{"compound": "dissociative electron ionisation of an isolated GeFI molecule into GeI⁺, atomic fluorine and 2 outgoing electrons", "method": "r2SCAN-D4//ωB97X-D3(BJ)", "remark": "not checked against measurements", "thermodynamic threshold energy at 0 K [eV]": 12.57}
{"compound": "dissociative electron ionisation of an isolated GaCl(OH) molecule into Ga(OH)⁺, atomic chlorine and 2 outgoing electrons", "method": "CCSD(T)//ωB97X-D3(BJ)", "remark": "not checked against measurements", "thermodynamic threshold energy at 0 K [eV]": 11.73}
{"compound": "electron-impact ion-pair formation from gas-phase MoO2Br giving MoO2⁺ and Br⁻", "method": "PBE0-D3(BJ)//ωB97X-D3(BJ)", "remark": "not checked against measurements", "thermodynamic threshold energy at 0 K [eV]": 9.34}
{"compound": "electron-impact fragmentation of Rh(SiH3)(CO)2 gas into the anion Rh(SiH3)(CO)⁻ and the cation CO⁺", "method": "CCSD(T)//ωB97X-D3(BJ)", "remark": "not checked against measurements", "thermodynamic threshold energy at 0 K [eV]": 14.12}
{"compound": "gas-phase ion-pair formation e⁻ + MoCp(allyl) → Mo(allyl)⁺ + Cp⁻ + e⁻", "method": "PBE0-D3(BJ)//ωB97X-D3(BJ)", "remark": "not checked against measurements; a ground state's spin is unsure", "thermodynamic threshold energy at 0 K [eV]": 8.39}
{"compound": "the gas-phase ion-pair formation e⁻ + Au(C2H4) → Au⁻ + C2H4⁺ + e⁻", "method": "ωB97M-V//ωB97X-D3(BJ)", "remark": "not checked against measurements", "thermodynamic threshold energy at 0 K [eV]": 8.81}
{"compound": "gas-phase dissociative ionization e⁻ + InH2(iPr) → InH2⁺ + iPr + 2 e⁻", "method": "ωB97M-V//ωB97X-D3(BJ)", "remark": "not checked against measurements", "thermodynamic threshold energy at 0 K [eV]": 8.96}
{"compound": "the gas-phase dissociative ionization e⁻ + Hdmae → NMe2⁺ + CH2CH2OH + 2 e⁻", "system": "parent molecule: 2-dimethylaminoethanol", "method": "PBE0-D3(BJ)//ωB97X-D3(BJ)", "remark": "a ground state's spin is unsure; the ion is taken intact, though it has a lower isomer", "thermodynamic threshold energy at 0 K [eV]": 11.93}
{"compound": "gas-phase dissociative ionization e⁻ + Hf(NMe2)2(OiPr) → Hf(NMe2)(OiPr)⁺ + NMe2 + 2 e⁻", "method": "PBE0-D3(BJ)//ωB97X-D3(BJ)", "remark": "not checked against measurements", "thermodynamic threshold energy at 0 K [eV]": 9.39}
{"compound": "electron-impact ion-pair formation from gas-phase WO2F giving WOF⁺ and O⁻", "method": "ωB97M-V//ωB97X-D3(BJ)", "remark": "not checked against measurements", "thermodynamic threshold energy at 0 K [eV]": 14.35}
{"compound": "dissociative electron ionisation of an isolated OsOF molecule into OsF⁺, atomic oxygen and 2 outgoing electrons", "method": "ωB97M-V//ωB97X-D3(BJ)", "remark": "not checked against measurements", "thermodynamic threshold energy at 0 K [eV]": 14.81}
{"compound": "dissociative (e,2e) reaction of gas-phase MnO3Cl leading to neutral MnO3 and the Cl⁺ ion", "method": "PBE0-D3(BJ)//ωB97X-D3(BJ)", "remark": "not checked against measurements; the double hybrid and the other functionals disagree", "thermodynamic threshold energy at 0 K [eV]": 15.27}
{"compound": "the gas-phase dissociative electron attachment e⁻ + Sc(vinyl)Cl2 → Sc(vinyl)Cl + Cl⁻", "method": "B2GP-PLYP-D3(BJ)//ωB97X-D3(BJ)", "remark": "not checked against measurements", "thermodynamic threshold energy at 0 K [eV]": 1.79}
{"compound": "dissociative electron ionisation of an isolated SiF3(NiPr2) molecule into SiF2(NiPr2)⁺, atomic fluorine and 2 outgoing electrons", "method": "ωB97M-V//ωB97X-D3(BJ)", "remark": "not checked against measurements", "thermodynamic threshold energy at 0 K [eV]": 13.63}
{"compound": "electron-impact ion-pair formation from gas-phase CHClI2 giving CClI2⁺ and H⁻", "method": "B2GP-PLYP-D3(BJ)//ωB97X-D3(BJ)", "remark": "not checked against measurements", "thermodynamic threshold energy at 0 K [eV]": 10.82}
{"compound": "HfCl(OH)⁺ + OH + 2e⁻ channel in electron ionization of gas-phase HfCl(OH)2", "method": "B2GP-PLYP-D3(BJ)//ωB97X-D3(BJ)", "remark": "not checked against measurements", "thermodynamic threshold energy at 0 K [eV]": 12.61}
{"compound": "reaction NbF3Cl2(g) + e⁻ → NbF3Cl(g) + Cl⁻(g)", "method": "B2GP-PLYP-D3(BJ)//ωB97X-D3(BJ)", "remark": "not checked against measurements", "thermodynamic threshold energy at 0 K [eV]": -0.01}
{"compound": "the gas-phase ion-pair formation e⁻ + MoCl5(NHMe) → MoCl4(NHMe)⁺ + Cl⁻ + e⁻", "method": "ωB97M-V//ωB97X-D3(BJ)", "remark": "not checked against measurements", "thermodynamic threshold energy at 0 K [eV]": 6.33}
{"compound": "gas-phase dissociative electron attachment e⁻ + Ru(acac)(CO)2 → Ru(CO)2 + acac⁻", "system": "acac: acetylacetonato", "method": "PBE0-D3(BJ)//ωB97X-D3(BJ)", "remark": "not checked against measurements", "thermodynamic threshold energy at 0 K [eV]": 1.67}
{"compound": "gas-phase ion-pair formation e⁻ + CuCp(PF3) → Cu(PF3)⁺ + Cp⁻ + e⁻", "method": "PBE0-D3(BJ)//ωB97X-D3(BJ)", "remark": "not checked against measurements", "thermodynamic threshold energy at 0 K [eV]": 8.52}
{"compound": "gas-phase ion-pair formation e⁻ + NiCpF → NiF⁻ + Cp⁺ + e⁻", "method": "B2GP-PLYP-D3(BJ)//ωB97X-D3(BJ)", "remark": "not checked against measurements; a ground state's spin is unsure", "thermodynamic threshold energy at 0 K [eV]": 10.42}
{"compound": "electron-impact ion-pair formation from gas-phase XeF3 giving XeF2⁺ and F⁻", "method": "r2SCAN-D4//ωB97X-D3(BJ)", "remark": "not checked against measurements", "thermodynamic threshold energy at 0 K [eV]": 9.27}
{"compound": "reaction MnH(CO)(g) + e⁻ → Mn(CO)(g) + H⁻(g)", "method": "PBE0-D3(BJ)//ωB97X-D3(BJ)", "remark": "not checked against measurements; a ligand is only loosely held, with no true bond", "thermodynamic threshold energy at 0 K [eV]": 2.02}
{"compound": "electron-impact ion-pair formation from gas-phase TaOCl3 giving TaOCl2⁺ and Cl⁻", "method": "B2GP-PLYP-D3(BJ)//ωB97X-D3(BJ)", "remark": "not checked against measurements", "thermodynamic threshold energy at 0 K [eV]": 10.01}
{"compound": "Os(OH)2⁺ + OH + 2e⁻ channel in electron ionization of gas-phase Os(OH)3", "method": "PBE0-D3(BJ)//ωB97X-D3(BJ)", "remark": "not checked against measurements; includes a large, rough spin-orbit shift; a ground state's spin is unsure", "thermodynamic threshold energy at 0 K [eV]": 11.60}
{"compound": "gas-phase ion-pair formation e⁻ + AcOnBu → CH3CH2CH2CHOC(O)CH3⁺ + H⁻ + e⁻", "system": "parent molecule: butyl acetate", "method": "B2GP-PLYP-D3(BJ)//ωB97X-D3(BJ)", "remark": "not checked against measurements", "thermodynamic threshold energy at 0 K [eV]": 10.00}
{"compound": "gas-phase dissociative ionization e⁻ + Sn(vinyl)3 → Sn(vinyl)2 + C2H3⁺ + 2 e⁻", "method": "B2GP-PLYP-D3(BJ)//ωB97X-D3(BJ)", "remark": "not checked against measurements", "thermodynamic threshold energy at 0 K [eV]": 10.38}
{"compound": "gas-phase dissociative electron attachment e⁻ + i-C3F7OCH3 → CH3OC(CF3)2⁻ + F", "system": "parent molecule: heptafluoroisopropyl methyl ether", "method": "B2GP-PLYP-D3(BJ)//ωB97X-D3(BJ)", "remark": "not checked against measurements", "thermodynamic threshold energy at 0 K [eV]": 2.47}
{"compound": "gas-phase dissociative electron attachment e⁻ + Nb(NtBu)H → NbH⁻ + NtBu", "method": "ωB97M-V//ωB97X-D3(BJ)", "remark": "not checked against measurements; a ground state's spin is unsure", "thermodynamic threshold energy at 0 K [eV]": 4.55}
{"compound": "gas-phase dissociative ionization e⁻ + BH3(NHMe2) → BH3⁺ + HNMe2 + 2 e⁻", "method": "PBE0-D3(BJ)//ωB97X-D3(BJ)", "remark": "not checked against measurements", "thermodynamic threshold energy at 0 K [eV]": 13.35}
{"compound": "gas-phase dissociative ionization e⁻ + Au(CNMe) → Au⁺ + CNMe + 2 e⁻", "system": "CNMe: methyl isocyanide", "method": "r2SCAN-D4//ωB97X-D3(BJ)", "remark": "not checked against measurements", "thermodynamic threshold energy at 0 K [eV]": 10.95}
{"compound": "the gas-phase dissociative electron attachment e⁻ + Sn(O2CH)2 → Sn(O2CH) + O2CH⁻", "method": "PBE0-D3(BJ)//ωB97X-D3(BJ)", "remark": "not checked against measurements", "thermodynamic threshold energy at 0 K [eV]": 0.73}